First-principles data

Calculations on an ordered monolayer of the amine C10H6F17N (R-NH2 → RNH2*, R = 1H,1H,2H,2H-perfluorodecyl) on bare Ir(111) (2.62 molecules per nm², 1 per cell) with optB88-vdW on rev-vdW-DF2 geometries (remark: not checked against measurements; a thicker slab probably binds a little more strongly) yield a reaction energy per molecule (from the uncoated surface and the gas, negative if favourable) of -2.44 eV.

Calculations on a bilayer of boron phosphide on MoSSe (Se-Mo-S from the bottom) sliding from AbA Ba to AbA Cb stacking (anion positions in capital letters, lowest plane first, strained to remove the lattice mismatch) with LDA (remark: not checked against measurements) yield a peak interlayer shear stress (out of AbA Cb stacking) of 679 MPa.

Calculations on the aqueous oxidation of the Ge-Ge bond of Ge(OGeH3)3-GeH3 (a cluster model of germanium under its native oxide) by peracetic acid (reactants plus 3 explicit H2O, etchant conc. 1 M, multistep oxidative route) with ωB97M-V/C-PCM//B3LYP-D4 (remark: this method missed its lab check) yield a Gibbs energy of the reactant complex relative to the separated reactants (25 °C) of 41.4 kJ/mol, a Gibbs energy of the intermediate relative to the separated reactants (adduct, 25 °C) of 40.5 kJ/mol, a Gibbs energy of the second transition state relative to the separated reactants (Ge-O forms, Ge-Ge breaks, O-O breaks and 2 H transfers, 25 °C) of 119.4 kJ/mol and a Gibbs energy of the product complex relative to the separated reactants (25 °C) of -332.8 kJ/mol.

With r2SCAN+rVV10, we obtain for the ligand transfer F* + Sn(acac)2 → acac* + SnF(acac), which hands acac to a top Hf atom (originally bonded to 5 F and 1 O) on amorphous HfO₂ with 6.7 F/nm² (A = 1.19 nm² per surface cell) (remark: not checked against measurements; one patch of a glass that a learned potential made; the surface is metastable, as it has a lower form) an energy of the most strongly bound state found (relative to the separated reactants) of -2.60 eV and a reaction energy (from the most strongly bound state found to the separated products) of 1.93 eV.

With r2SCAN ΔSCF on r2SCAN+rVV10 geometries, we obtain for a C atom (bonded to 3 C and Ru; one of 2 alike) of intact adsorbed Ru(EtCp)2 on OH-terminated m-ZrO₂(-111) (4.5 bridging OH nm⁻²) (coverage 0.75 × 10¹⁴ cm⁻²) (remark: its lab check passed, but had no case like this) a core-level C 1s binding energy (from the vacuum level of the adsorbate-free surface, calibrated to one measured line) of 289.58 eV.

Calculations on Arᵢ diffusion in tantalum(III) nitride (P-62m) (on the way Ar takes a site of N and pushes that atom out, at the highest saddle for diffusion along [001], Ar next to 4 Ta and 2 N, host Ta/N displaced off the lattice sites) with r2SCAN yield a vibrational energy ħω of Ar in the fixed host (lowest of three modes) of 23 meV, a vibrational energy ħω of Ar in the fixed host (middle of three modes) of 25 meV and a vibrational energy ħω of Ar in the fixed host (highest of three modes) of 61 meV.

Calculations on the 17 non-hydroxyl O atoms (those within 4 Å of the defect) at an O vacancy holding two H (charge +2; as one H on metal and a hydroxyl; the missing O was bonded to 3 In; nearest metals In at 2.1 Å, In at 2.1 Å, In at 2.2 Å, In at 3.0 Å and In at 3.5 Å) in amorphous In-Ga-Zn-O (In:Ga:Zn = 4:1:1) with r2SCAN (remark: not checked against measurements; a learned potential made the glass; the structure isn't a minimum in HSE06; without the cell's charged background, about 0.2 eV higher per unit of positive charge) yield a mean initial-state O 1s binding-energy shift (relative to the same atoms without the defect) of 0.21 eV.

With r2SCAN+rVV10, we obtain for one H2 molecule in glassy GeSe (at one cell's bottleneck, in a ring of 9 Ge and 4 Se atoms, centred 1.87 Å from the nearest atom of the undisturbed glass, closest contact H to Se 2.27 Å, at the transition state) (remark: a learned potential made the glass) a Bader charge of the molecule of -0.07 e, a bond length in the molecule of 0.758 Å, a largest displacement of an atom of the glass of 0.80 Å and a strain energy of the glass of 0.33 eV.

Calculations on an intermediate local minimum on the PES of the gas-phase insertion NbF₅ + GeH₂ → Nb(GeH₂F)F₄ (singlet state, after bond formation but before bond cleavage) with ωB97X-D3(BJ) yield an entropy at 298 K and 1 bar relative to the separated reactants of -150.1 J/(mol K) and a total Hirshfeld charge on the first reactant's atoms of -0.19 e.

With rev-vdW-DF2, we obtain for bond cleavage in SiH₃SiH₂SiH₂* yielding SiH₂SiH₂* and SiH₃* on the Sc/Si-terminated (010) facet of ScSi (axes chosen so that c < a < b) (remark: not checked against measurements; an adsorbate has partly split) a reaction energy (each species adsorbed separately) of -0.51 eV.

With ωB97X-D3(BJ), we obtain for the VOCl₃ + BCl₃ → V(BCl₂O)Cl₄ addition transition state in the gas phase (elementary reaction 1 of 2 in the spin-singlet route) a B-Cl distance (bond that the reaction breaks) of 2.01 Å, a B-Cl Mayer bond order (bond that the reaction breaks) of 0.68, a V-Cl distance (bond that the reaction forms) of 2.39 Å, a V-Cl Mayer bond order (bond that the reaction forms) of 0.74, a B-O distance (bond that the reaction forms) of 1.47 Å and a B-O Mayer bond order (bond that the reaction forms) of 0.85.

With DD-PBE0 on HSE06 geometries, we obtain for Hf on Y's site next to interstitial H in cubic Y2O3 (Ia-3) (charge +1, spin 1/2, on the Y site with 6 O at a mean 2.28 Å, about C1 symmetry, nucleus: O with 4 Y at 2.24 to 2.32 Å and 1 H at 2.55 Å, 2.55 Å from the atom with the most spin) (remark: this charge is never the stable one) an isotropic ¹⁷O hyperfine coupling a of -11.7 MHz, an axial ¹⁷O hyperfine coupling b (A∥ = a + 2b) of -7.57 MHz, a quadrupole coupling eQVzz/h of ¹⁷O of -1.05 MHz and a net spin on the atom (in its Voronoi cell) of 0.042 electrons.

Calculations on the surface reaction SiH₃F_ads → SiH₃_ads + F_ads on Ti₅Si₃(0001), Si/Ti termination with harmonic transition-state theory on RPBE//rev-vdW-DF2 (remark: the program warned about an electronic state; it probably has a faster way to split) yield a log10 of the forward rate constant in s⁻¹ (200 °C) of 9.1, a log10 of the forward rate constant in s⁻¹ (300 °C) of 9.9, a log10 of the forward rate constant in s⁻¹ (400 °C) of 10.3, a log10 of the backward rate constant in s⁻¹ (300 °C, per site at unit coverages) of 2.6 and a log10 of the reaction probability per collision from the gas (300 °C) of 0.0.

Calculations on the reaction Ti(N(CH3)2)3(Cp)* + H* → Ti(N(CH3)2)3* + CpH* on N/Ti-terminated TiN(100) with harmonic transition-state theory on r2SCAN+rVV10//rev-vdW-DF2 (remark: the same calculation in rev-vdW-DF2 missed its lab check on barriers; the path may rise further; a lower path, on which other bonds change too, may exist; only an estimate, as no saddle converged) yield a log10 of the forward rate constant in s⁻¹ (200 °C, per site at unit coverages) of -12.4, a log10 of the forward rate constant in s⁻¹ (300 °C, per site at unit coverages) of -7.3 and a log10 of the forward rate constant in s⁻¹ (400 °C, per site at unit coverages) of -3.7.

Calculations on substitutional chlorine (Cl(C)) in diamond (carbon) (total magnetization (μB): 3 for q = 0, 2 for q = -1) with DD-r2SCAN (remark: the spin is unsure; such values missed their lab check) yield a relaxation energy (charge 0, from the geometry of charge -1) of 0.44 eV, a Huang Rhys factor (charge 0, from the geometry of charge -1) of 8.0, an effective phonon energy (charge 0, along the 0/-1 configuration coordinate) of 56 meV, a relaxation energy (charge -1, from the geometry of charge 0) of 0.46 eV, a Huang Rhys factor (charge -1, from the geometry of charge 0) of 7.4 and an effective phonon energy (charge -1, along the 0/-1 configuration coordinate) of 62 meV.

Calculations on the reaction Ru(EtCp)(dmpd)* → Ru(CH3C(CH)CHC(CH2)CH3)(EtCp)* + H* on Ru(10-15) precovered with 5.9 NH per nm² (1.69 nm² cell, dmpd: 2,4-dimethylpentadienyl) with rev-vdW-DF2 (remark: the layer rearranges into a higher form than its reference, and a lower one may exist; the search may have missed a lower arrangement of the layer) yield a C-H distance in the transition state (breaking bond) of 1.55 Å, a magnitude of the transition state's imaginary frequency (rigid slab) of 819 cm-1, a net Bader charge on the adsorbate in the transition state of -0.43 e and a zero-point correction to the forward barrier of -0.10 eV.

Calculations on a HfSe₂/CuBiP₂Se₆ heterostructure (monolayer on polar monolayer) (√3×√3 matched to 1×1, rotated by 30°, polar layer strained for commensurability, going from polar dipole away from HfSe₂ to polar dipole toward it) with HSE06 on r2SCAN+rVV10 geometries (remark: not checked against measurements) yield a change in the valence band offset (HfSe2's edge minus the polar layer's) of -0.272 eV, a change in the conduction band offset (HfSe2's edge minus the polar layer's) of -0.282 eV and a change in the mean electrostatic potential at HfSe2's atoms relative to the polar layer's of 0.281 V.

With r2SCAN ΔSCF on r2SCAN+rVV10 geometries, we obtain for a surface In atom (bonded to 3 P, and to N of the adsorbate; 0.3 Å below the adsorbate-free surface's top heavy atom) beside intact adsorbed SiMe3(NMe2) on clean InP(110) slab (coverage 0.68 × 10¹⁴ cm⁻²) (remark: its lab check passed, but had no case like this; its calibration, in a metal, may not carry over) a core-level In 3d5/2 binding energy (from the vacuum level of the adsorbate-free surface, calibrated to one measured line) of 449.28 eV.

With HSE06 on r2SCAN geometries, we obtain for an O atom (bonded to 2 Ga and 1 Zn; 2.71 Å from the defect) at interstitial H (charge +1; as a hydroxyl; nearest metals Ga at 2.3 Å, Zn at 2.4 Å, Zn at 2.5 Å, Ga at 2.7 Å and Ga at 2.8 Å) in amorphous Ga-Zn oxide (Ga:Zn = 1:1) (remark: such values missed their lab check; a learned potential made the glass) a quadrupole coupling C_Q of ¹⁷O of 5.38 MHz.

Calculations on layered hexagonal AlN co-doped with 4.17 cat% Sr and 4.17 cat% Si, held flat (σ = 0, single SQS configuration, Al₄₄Sr₂Si₂N₄₈) with PBEsol (remark: not checked against measurements) yield a lattice constant a of 3.332 Å and a lattice constant c of 4.206 Å.

With HSE06 (partly with r2SCAN force constants) + T-matrix, we obtain for carbon-site aluminum (Al(C)) in 4H-carborundum (P6₃mc) (polytype 4H, h site of the C sublattice, defect charge -1) (remark: not checked against measurements; the defect's scattering is probably a little low; a charged defect's resonance can depend on the cell's size; from a small supercell, whose images affect the defect strongly) a lowest resonant phonon-scattering frequency (sharp or broad, from the scattering phase shifts) of 5.9 THz.

Calculations on the band of the O-H stretch of weakly hydrogen-bonded OH bonded to two Al (the lower in wavenumber of 2 such; one mode per cell) at the reacting site before the step O-SiMe3* + AlMe3 → O-AlMe2* + SiMe4 (earlier: SiMe3(NMe2) binds at O-H and loses NMe2 as HNMe2) on hydroxylated α-Al2O3(0001), with 15.3 bridging OH per nm² (1.4 nm² cell) with rev-vdW-DF2 (remark: not checked against measurements) yield an infrared intensity (per cell, field normal to the surface) of 4.0 km/mol.

With HSE06, we obtain for Si on C's site near the interface of SiO2 on 4H-SiC(1-100) (0.7 Å into the 4H-SiC from interface 1, at a site bonded to 4 Si) (remark: one site in one model; shallow levels aren't counted; includes a wider rearrangement of the stack; a charge may be bound only by the small cell) a stable charge with the Fermi level at the VBM of 4H-SiC of 2 e and a stable charge with the Fermi level at the CBM of 4H-SiC of 0.00 e.

With r2SCAN+rVV10, we obtain for AlEt3 adsorbed on bare Cu(100) (coverage 0.99 per nm², intact) (remark: this method missed its lab check; counts from the monomer, though the vapour can be largely dimers) an adsorption energy (negative if bound) of -1.79 eV.